Simulation summary

RPBE on rescaled rev-vdW-DF2 geometries run on F substituting for one Mo atom at a depth of 2.1 Å in Mo(110), F does not stay on-site when relaxed (remark: the same calculation in rev-vdW-DF2 missed its lab check on pure metals; metastable, as the impurity lies over 1 eV lower away from the site) finished: energy to replace one molybdenum atom with fluorine, referred to gaseous HF less half a molecule of H2 and to solid molybdenum = 4.03 eV, energy of the impurity at this site relative to the same kind of site 4.4 Å deep (negative means more stable here) = -0.01 eV
one-shot HSE06 on r²SCAN+rVV10 orbitals and geometries run on polar o-phase (Pca21) ZrO2 (001) film with 3 layers of metal ions and vacuum on both sides, polarization along c, 1 OH⁻ adsorbed on the positive surface and 1 H⁺ on the negative surface per 27 Å² cell (remark: not checked against measurements; sensitive to the arrangement of H; the k-mesh can miss a band edge) finished: ionisation energy of the positively polarised face = 6.98 eV, IP (P⁻ surface) = 7.22 eV, Eea (positively polarised face) = 2.22 eV, χ (P⁻ surface) = 2.46 eV, theoretical Eg (counting any surface states) = 4.76 eV
DFT (r2SCAN) run on low-density non-crystalline InGaZnO4 (mass density 5.53 g/cm³), O atom (bonded to 2 In and 1 Zn; 2.88 Å from the defect) at an O vacancy (charge +2; the missing O was bonded to 2 In and 1 Zn; nearest metals In at 2.2 Å, In at 2.4 Å, Zn at 2.6 Å, Zn at 3.7 Å and Zn at 3.7 Å) (remark: such values missed their lab check; a learned potential made the glass) finished: ¹⁷O quadrupole coupling C_Q (eQV_zz/h) = 4.53 MHz, quadrupole asymmetry parameter η = 0.81
HSE06+rVV10 on r²SCAN+rVV10 geometries run on one Bi atom on free-standing monolayer h-BN with a 21.8° tilt boundary of pentagons and heptagons, with N-N bonds (remark: the same calculation in r2SCAN+rVV10 missed its lab check) finished: E_bind at the most favourable binding site, free-atom reference, positive when bound = 0.23 eV, transition-state energy relative to the isolated atom, for passage through the sheet = 5.36 eV, energy at the most stable site relative to an adatom on the pristine sheet = -0.05 eV, energy at the top of the pass-through path measured from the adatom state on the pristine monolayer = 5.54 eV
DD-PBE0 on HSE06 geometries run on Si, substitutional Pt dopant neighboring a substitutional As dopant (Pt_{Si}–As_{Si}), charge 0, spin 1/2, about Cs symmetry, nucleus: Si with 1 Pt at 2.31 Å and 3 Si at 2.33 to 2.39 Å, 2.31 Å from the atom with the most spin finished: integrated spin magnetization in the atom's Voronoi volume = 0.018 electrons
HSE06 ΔSCF on r²SCAN+rVV10 geometries run on surface-hydroxylated (0001) α-Al2O3 (areal density of bridging OH = 15.3 nm⁻²), C atom (in C2F3O2; bonded to 3 F and C) of the adsorbed product of the step OH* + CF3COOH → O2CCF3* + H2O, at a coverage of 0.73/nm² (remark: not checked against measurements; the product may have lower forms) finished: C 1s CLS vs. the C site with 3 F and one C as bonded neighbors in gas-phase CF3COOH = -2.29 eV
ωB97M-V/SMD//B3LYP-D4 run on Si–N bond cleavage by aqueous HF2⁻ in the silicon nitride cluster model Si(NH2)F2-N(SiH3)2, associative attack at 1 molar etchant, with 3 more water molecules included explicitly (remark: this method missed its lab check; probably overstates the barrier, as another protonated group would leave first; ωB97M-V's Si-N barriers are far below those from measured etch rates) finished: gas-phase electronic contribution to ΔG‡ at 25 °C = 59.0 kJ/mol, implicit solvation term in ΔG‡ (25 °C) = 19.1 kJ/mol, zero-point energy contribution to the Gibbs free energy of activation at 25 °C = -4.9 kJ/mol, thermal enthalpy contribution to ΔG‡ at 25 °C = -0.5 kJ/mol, contribution of the entropy of activation to ΔG‡ at 25 °C (−TΔS‡) = -0.9 kJ/mol
DFT (PBEsol) run on hexagonal GaN (P6_3mc, no. 186), B4 structure, tensile axis ∥ [0001], uniaxial stress state (remark: the same calculation in r2SCAN missed its lab check) finished: ideal strength in tension (first peak of the true stress vs. strain curve) = 33.6 GPa
optB88-vdW//rev-vdW-DF2 run on PF2 on Si-terminated RhSi(011) in the MnP structure, indexed with b < a < c (remark: the same calculation in rev-vdW-DF2 missed its lab check) finished: formation energy taking HF(g), PH3(g) and H2(g) as reference states = -1.90 eV
r²SCAN-D4//ωB97X-D3(BJ) run on the gas-phase dissociative ionization e⁻ + GaMe3(OMe2) → GaMe3⁺ + Me2O + 2 e⁻ (remark: not checked against measurements) finished: 0 K thermochemical limit for the reaction = 8.89 eV
PBE0-D3(BJ)/SMD//B3LYP-D4 run on the aqueous cleavage of the Si-Cl bond of SiH(SiH3)2-Cl (a cluster model of silicon after a halogen's etch) by F⁻, 3 further explicit waters, etchant at 1 mol/L, associative path (remark: this method missed its lab check) finished: free energy of the pre-reaction complex with respect to the isolated reactants at 25 °C = 38.5 kJ/mol, G(adduct intermediate) − G(separated reactants) at 25 °C = -20.5 kJ/mol, product-complex free energy at 25 °C, referenced to the free reactants = -26.2 kJ/mol
a collision-limit estimate on ωB97M-V//PBE0-D3(BJ) run on the gas-phase reaction Cu(iPr-amd)2 → Cu(iPr-amd) + iPr-amd, iPr-amd: N,N'-diisopropylacetamidinato (remark: not checked against measurements) finished: log10 of the upper limit to the high-pressure-limit rate constant (s⁻¹) at 200 °C = -7.9, log10 of the upper limit to the high-pressure-limit rate constant (s⁻¹) at 300 °C = -2.7, log10 of the upper limit to the high-pressure-limit rate constant (s⁻¹) at 400 °C = 0.9